compound & space group & case & functional & remark & result \\
\hline
SiGe (F-43m) with Bi on 6.25% of the Si sites (1.5×10²¹ cm⁻³) & - & ordered alloy, periodic array of neutral dopants, at the undoped r2SCAN lattice, no spin-orbit coupling & r2SCAN meta-GGA & not checked against measurements & doped-to-undoped band velocity ratio at the Fermi surface, corrected for supercell band folding 0.98; spectral weight retained by the unfolded band at EF 76 %; site-projected band weight on Bi (Fermi surface) 10 %; pre-doping band weight on the replaced atom at EF 3.0 % \\
Ga3Nb2Hf3 & P63/mcm, #193 & r2SCAN structure & r2SCAN + spin-orbit coupling + Boltzmann transport with a constant relaxation time & the same calculation in r2SCAN missed its lab check on Hall coefficients for a constant mean free path; a component's sign depends on the scattering that is assumed & ordinary Hall coefficient for B ∥ a and ωcτ ≪ 1 at 295 K (RH < 0 for electrons) -4.22 ×10⁻¹⁰ m³/C; normal Hall coefficient at 295 K in a weak magnetic field parallel to c (negative for n-type conduction) 4.52 ×10⁻¹⁰ m³/C; orientationally averaged weak-field ordinary Hall coefficient at 295 K -1.30 ×10⁻¹⁰ m³/C \\
Y-doped layered hexagonal GaN (16.7% of cation sites, layers held flat) & - & stress-free, one quasi-random Ga40Y8N48 cell & HSE06 on r2SCAN+rVV10 geometries & not checked against measurements & ΔEv relative to wurtzite (anion alignment) 0.68 eV; ΔEc relative to wurtzite (anion-aligned) -0.13 eV \\
amorphous InGaZnO4 quenched at 270 K/ps & - & Ga atom (neighbours O at 1.81, 1.87, 1.89 and 1.90 Å; nearest metal Ga at 2.97 Å; 2.11 Å from the defect) at an O vacancy (charge +2; the missing O was bonded to 2 In and 1 Ga; nearest metals Ga at 2.1 Å, In at 2.4 Å, In at 2.8 Å, Ga at 3.5 Å and In at 3.8 Å) & LAK ΔSCF on r2SCAN geometries & not checked against measurements; a learned potential made the glass; includes a lasting rearrangement of the glass; without the cell's charged background, about 0.2 eV higher per unit of positive charge & Ga 2p chemical shift in binding energy, referenced to the average of all Ga sites in the defect-free film 0.58 eV \\
c-BN & - & Fe-on-B substitution (FeB) & DD-RSH-CAM & this method missed its lab check & lowest stable charge state -1 e \\
vitreous HfO2 & - & reaction Hf-O + H2 → Hf-H + H-O of one molecule with one Hf-O bond, lowest found in a search over such bonds & r2SCAN on r2SCAN+rVV10 geometries & barely checked against measurements; a learned potential made the glass; probably about 0.2 eV too low, to judge by coupled cluster on molecules; the search is unsure in glasses with a metal; the attacked bond doesn't fully break; a higher saddle may lie on the way & relative TS energy ΔETS (w.r.t. the gas-phase reactant and guest-free glass) 0.74 eV \\
monoclinic Ga2O3 & - & Na-on-Ga substitution (NaGa), octahedral Ga site, charge -2, no free-carrier scattering, 1e20 defects/cm³, axes b < c < a & PBEsol (partly with r2SCAN force constants) + T-matrix and Boltzmann transport & the same calculation in r2SCAN missed its lab check on dopants that give free carriers; the defect's scattering is probably a little low & lattice contribution to the thermal conductivity parallel to a at 300 K 11.4 W m-1 K-1; κL along b at 300 K 18.4 W m-1 K-1; lattice thermal conductivity perpendicular to the ab plane at 300 K 15.1 W m-1 K-1 \\
Si:HfO2 in the antipolar Pbca phase, 6.25 cation% Si & - & clamped to the polar phase's (001) plane at +1% biaxial strain, in its own lowest orientation, one quasi-random Hf30Si2O64 cell & DFT (PBEsol) & not checked against measurements & smallest of the three pseudocubic lattice parameters 4.929 Å; length of the middle pseudocubic axis 5.038 Å; longest pseudocubic lattice parameter 5.317 Å \\
gas-phase dissociative electron attachment e⁻ + NMe2Pr → (CH3)2NCH2CH2 + CH3⁻ & - & parent molecule: N,N-dimethylpropylamine & CCSD(T)//ωB97X-D3(BJ) & not checked against measurements & 0 K thermochemical threshold energy 3.71 eV \\
Gd-doped polar orthorhombic ZrO2 (Pca2₁) with Gd on 12.5% of cation sites and charge-compensating vacancies on 3.12% of O sites & - & (111) film at 0% biaxial strain, one quasi-random Zr28Gd4O62 cell, single domain, axis 1 the long one and 3 along the polarization as counted from fluorite & DFT (PBEsol) & not checked against measurements; a more distorted form of the stress-free polar phase is lower & e31 -0.15 C/m2; e32 -1.00 C/m2; e15 0.04 C/m2; e24 0.88 C/m2 \\
single copper adatom on Ru(0001) whose surface layer is a quarter Bi & - & - & DFT (PBEsol) & the clean slab's structure differs between functionals; the added element's arrangement is assumed & nearest Ru neighbor distance at the minimum-energy binding site 2.52 Å; vertical distance above the outermost atom of the clean surface, at the minimum-energy site 0.97 Å; Bader charge in the most favourable adsorption site -0.02 e; magnitude of the Hirshfeld atomic spin population N↑ − N↓ of the adatom at the minimum-energy site 0.00 μ_B \\
reaction [Co(H2O)6]³⁺ + C4H4O6²⁻ ⇌ [Co(C4H4O6)(H2O)4]⁺ + 2 H2O in aqueous solution & - & ligand, in any protonation state: L-tartrate & ωB97M-V/SMD//B3LYP-D4 with 12 explicit outer waters & this method missed its lab check; the method's mean absolute error on like measurements is 1.8 log units & binding constant expressed as log10 K at 25 °C 11.4; standard Gibbs energy of reaction (ΔrG°) at 25 °C -65.2 kJ mol⁻¹ \\
β-Si3N4 & - & Fe-on-Si substitution (FeSi), charge -1, spin 5/2, about Cs symmetry, nucleus: N with 2 Si at 1.68 Å and 1 Fe at 1.90 Å, 1.9 Å from the atom with the most spin & HSE06 hybrid DFT & - & principal component of A(¹⁴N) with the smallest absolute value 3.66 MHz; ¹⁴N A-tensor eigenvalue of intermediate magnitude 5.71 MHz; ¹⁴N HFC tensor principal value of greatest magnitude 7.27 MHz; core-polarization contribution to the ¹⁴N isotropic hyperfine coupling constant -1.60 MHz \\
gaseous SF2⁺ & - & doublet, cation of: sulfur difluoride & ωB97X-D3(BJ) & - & zero-point energy correction 0.152 eV \\
Pca2_1 HfO2 with 12.5 cat.% La clustered on adjacent cation sites and compensating V_O on 3.12% of O sites & - & stress-free, Hf28La4O62 cell, single domain, axis 1 the long one and 3 along the polarization as counted from fluorite & DFT (PBEsol) & not checked against measurements; the polar phase is strongly distorted & e31 -0.30 C/m2; e32 -1.10 C/m2; e15 0.41 C/m2; e24 1.47 C/m2 \\
In-Ga-Zn oxide (amorphous, 4:1:1 metal atomic ratio) & - & O atom (bonded to 2 In and 1 Ga at 1.84 to 2.18 Å), defect-free, quenched sample 3 & LAK on r2SCAN geometries & such values missed their lab check; a learned potential made the glass & ¹⁷O NMR quadrupolar coupling parameter C_Q 5.86 MHz \\
the gas-phase reaction Ga(NMe2)3 + NH3 → Ga(NH2)(NMe2)2 + HNMe2 & - & - & PBE0-D3(BJ) & - & imaginary frequency of the transition state (absolute value) 1305 cm-1; breaking N-H bond length in the transition state 1.264 Å; breaking Ga-N bond length in the transition state 2.008 Å; N···H separation in the TS structure for the nascent bond 1.359 Å; Ga···N separation in the TS structure for the nascent bond 2.009 Å \\
In-Ga-Zn oxide (amorphous, 4:2:3 metal atomic ratio) & - & O atom (bonded to 1 In and 2 Zn; 3.65 Å from the defect) at an O vacancy holding one H (charge -1; as H on metal; the missing O was bonded to 3 In and 1 Zn; nearest metals In at 2.2 Å, In at 2.2 Å, Zn at 2.3 Å, In at 2.3 Å and Ga at 3.2 Å) & r2SCAN meta-GGA & such values missed their lab check; a learned potential made the glass; it may ionize in a larger cell; metals trap two of the electrons, and in HSE06 such forms are almost never as stable as charge +1 & ¹⁷O NMR quadrupolar coupling parameter C_Q 4.07 MHz; EFG asymmetry parameter η 0.76 \\
the reaction NiF* → Ni* + F* on Ni/Si-terminated NiSi(111) & - & - & harmonic transition-state theory on optB88-vdW//rev-vdW-DF2 & the same calculation in rev-vdW-DF2 missed its lab check on barriers; a bond is so stretched that an adsorbate may be little more than its pieces; no saddle was found on the path & log10(k1/s⁻¹), forward step, T = 200 °C 13.0; log10(k1/s⁻¹), forward step, T = 300 °C 13.1; log10(k1/s⁻¹), forward step, T = 400 °C 13.1 \\
the gas-phase reaction SiH3OH → SiH2O + H2 & - & - & r2SCAN-D4//PBE0-D3(BJ) & the same calculation in ωB97M-V missed its lab check on main-group barriers & one-step enthalpy of activation, 298 K 255.0 kJ mol⁻¹ \\
α-quartz SiO2 & P3221 & Os on Si's site, in its lowest form at each charge & r2SCAN meta-GGA & the supercell may bias an open shell's anisotropy; not checked against measurements & lowest eigenvalue of the elastic dipole tensor in charge state -1, with the Fermi level at the VBM (positive for lattice expansion) -5.2 eV; intermediate principal double-force moment of the defect (elastic dipole, positive = expansive), charge -1, Fermi level at the top of the valence band 7.4 eV; highest elastic dipole principal value for the defect with charge -1, Fermi level at the top of the valence band (expansion positive) 11.3 eV \\
3C-SiC & - & O-on-C substitution (OC), in its lowest form at each charge & DD-r2SCAN & not checked against measurements & relaxation volume in charge state +1 with the Fermi level at the valence band maximum -1.1 Å3; relaxation volume ΔV_rel of the +1 charge state, Fermi energy at the conduction band edge -1.4 Å3; ∂E^f/∂ε_biax, (001) plane, tensile ε > 0, q = +1, EF = VBM 22 meV/%; strain coefficient of the formation energy for uniaxial stress along [110], tension positive, charge state q = +1, EF = VBM 11 meV/% \\
3-atom ruthenium nucleus on the clean monoclinic ZrO2(-111) surface & - & lowest form found, unreacted with the surface & DFT (PBEsol) & the same calculation in r2SCAN+rVV10 missed its lab check; rests on an intact structure that is metastable against reacting with the surface; a cluster changed between flat and heaped in this method; its magnetic state differs between methods; the flat form isn't level & binding energy per atom relative to isolated adatoms (positive = bound) 1.04 eV; E_detach (one atom to an isolated adatom) 1.79 eV \\
α-In2Se3 bilayer with outward-facing fourfold-coordinated sides along the AbBcA BaCcB → AbBcA CbAaC sliding path & - & at -2% biaxial strain, sites lettered from the bottom, anions in capitals & DFT-LDA & the same calculation in r2SCAN+rVV10 missed its lab check; a layer's own planes slip at some shifts, so it may keep its form only by symmetry & Frenkel–Kontorova soliton width for a shear wall 3.39 nm \\